Calculated properties

When trigonal K2GeF6 (+1.5% strain applied along the [0001] axis) is calculated with DFT-LDA (remark: doubtful), the reciprocal of the direction-averaged inverse hole effective mass is 4.825 m0.
When AlB3N2P2 (R3m) (at 6 GPa) is calculated with LAK, the reciprocal of the direction-averaged inverse hole effective mass is 0.386 m0.
We ran r2SCAN+D4 on NiAs-type BaO (P63/mmc) (remark: doubtful) and found that its reciprocal of the direction-averaged inverse hole effective mass is 0.956 m0.
When Cu2ScAlO4 (C2/m) (-0.5% strain applied along the [010] axis) is calculated with DFT (PBEsol) (remark: doubtful), the reciprocal of the direction-averaged inverse hole effective mass is 0.999 m0.
We ran DFT (PBEsol) on HgGeSe2 (Pmn21) (+2.4% biaxial strain in the (001) plane, other dimensions held) and found that its reciprocal of the direction-averaged inverse hole effective mass is 0.872 m0, its strain energy is 5.586 meV/atom and its average in-plane stress (σxx + σyy)/2 (tensile > 0) is 1.511 GPa.
We ran DFT (PBE) on cubic Ba2BiTaO6 (Fm-3m) (uniaxial [111] strain of +3%, laterally clamped) and found that its reciprocal of the direction-averaged inverse hole effective mass is 0.392 m0, its strain energy is 7.147 meV/atom and its uniaxial stress (+ tensile, − compressive) is 4.228 GPa.
We ran r2SCAN meta-GGA on La2ScAlO6 (P4/mmm) (at a pressure of 4 GPa) and found that its reciprocal of the direction-averaged inverse hole effective mass is 0.759 m0.
We ran SCAN on cubic BaTiO3 (remark: doubtful) and found that its reciprocal of the direction-averaged inverse hole effective mass is 1.193 m0.
We ran GFN1-xTB (tight binding) on Cu4ClI3 (Cm) (at 2 GPa) and found that its reciprocal of the direction-averaged inverse hole effective mass is 1.044 m0.
When ordered Ge0.5Si0.5N (P3m1) is calculated with DFT-LDA, the reciprocal of the direction-averaged inverse hole effective mass is 0.525 m0.
When SiO2 (C222_1) (-4.5% equibiaxial strain in (100), other strain components zero) is calculated with GLLB-SC (remark: doubtful), the reciprocal of the direction-averaged inverse hole effective mass is 2.112 m0.
We ran r2SCAN meta-GGA on Y2SiGeO7 (Cm) (-3% strain applied along the [010] axis) (remark: doubtful) and found that its reciprocal of the direction-averaged inverse hole effective mass is 2.511 m0.
When Mg2AsBr (R-3m) is calculated with DFT (PBE) (remark: doubtful), the reciprocal of the direction-averaged inverse hole effective mass is 0.254 m0.
We ran DFT (PBE) on LaScO3 (C2/m) (remark: doubtful) and found that its reciprocal of the direction-averaged inverse hole effective mass is 1.868 m0.
We ran TPSS on TiSiC2 (Cm) and found that its reciprocal of the direction-averaged inverse hole effective mass is 0.844 m0.
We ran DFT (PBE) on BaSnZr2O6 (Cmcm) and found that its reciprocal of the direction-averaged inverse hole effective mass is 0.680 m0.
When LaLuSc2O6 (P-3m1) (under biaxial strain of -0.5% in the (0001) plane) is calculated with r2SCAN meta-GGA, the reciprocal of the direction-averaged inverse hole effective mass is 1.968 m0, the strain energy is 0.698 meV/atom and the average in-plane stress (σxx + σyy)/2 (tensile > 0) is -1.257 GPa.
When a 2D sheet of ordered W0.5Mo0.5S1.5Se0.5 (in-plane uniaxial ε = -1.6%, ⊥ shortest lattice translation) is calculated with GFN1-xTB (tight binding) (remark: doubtful), the reciprocal of the direction-averaged inverse hole effective mass is 0.880 m0.
When Zn2Al2O5 (P63/mmc) (at 4 GPa) is calculated with DFT (PBEsol), the reciprocal of the direction-averaged inverse hole effective mass is 1.154 m0.
Measurements on CuCl (F-43m) find a hole mass of 2 m_e. We ran revTPSS on zinc-blende CuCl (F-43m) and found that its reciprocal of the direction-averaged inverse hole effective mass is 0.825 m0.
When SrAs2O6 (P-31m) is calculated with DFT (PBE) (remark: doubtful), the reciprocal of the direction-averaged inverse hole effective mass is 3.440 m0.
When w-AlN (+1% strain applied along the [0001] axis) is calculated with mBJ, the reciprocal of the direction-averaged inverse hole effective mass is 0.792 m0.
We ran rev-vdW-DF2 on Li5PS4Cl2 (Amm2) (-0.75% strain applied along the [010] axis) and found that its reciprocal of the direction-averaged inverse hole effective mass is 1.330 m0, its strain energy is 0.150 meV/atom and its uniaxial stress (+ tensile, − compressive) is -0.321 GPa.
When Sr2SnS4 (Ama2) (-1% strain applied along the [100] axis) is calculated with GLLB-SC (remark: doubtful), the reciprocal of the direction-averaged inverse hole effective mass is 1.025 m0.
We ran PBEsol+D3(BJ) on Au2AsPO8 (C2) and found that its reciprocal of the direction-averaged inverse hole effective mass is 2.533 m0.
We ran DFT (PBE) on ScBiAl2O6 (R3) and found that its reciprocal of the direction-averaged inverse hole effective mass is 1.651 m0, its polycrystalline shear modulus in the Voigt-Reuss-Hill approximation is 88.81 GPa, its Young's modulus E in the Hill approximation is 223.4 GPa, its elastic modulus C11 is 325.7 GPa and its elastic modulus C12 is 135.4 GPa.
We ran DFT (PBEsol) on a 2D sheet of ordered GaSe0.75S0.25 (ε_biax = -1% in plane) (remark: doubtful) and found that its reciprocal of the direction-averaged inverse hole effective mass is 2.751 m0.
We ran DFT (PBEsol) on K3TaNb2O9 (Amm2) (remark: doubtful) and found that its reciprocal of the direction-averaged inverse hole effective mass is 1.474 m0.
When Cu2GaAlO4 (P-3m1) is calculated with r2SCAN meta-GGA (remark: doubtful), the reciprocal of the direction-averaged inverse hole effective mass is 4.178 m0.
We ran vdW-DF-C09 on Ba2ZrPbO6 (P4/mmm) (remark: doubtful) and found that its reciprocal of the direction-averaged inverse hole effective mass is 1.206 m0.
When rutile SnO2 is calculated with DFT-LDA, the reciprocal of the direction-averaged inverse hole effective mass is 1.351 m0.
We ran DFT (PBEsol) on Al3P2As (P3m1) and found that its reciprocal of the direction-averaged inverse hole effective mass is 0.307 m0, its polycrystalline shear modulus in the Voigt-Reuss-Hill approximation is 43.63 GPa, its Young's modulus E in the Hill approximation is 111.1 GPa, its elastic modulus C11 is 148.7 GPa and its elastic modulus C12 is 52.98 GPa.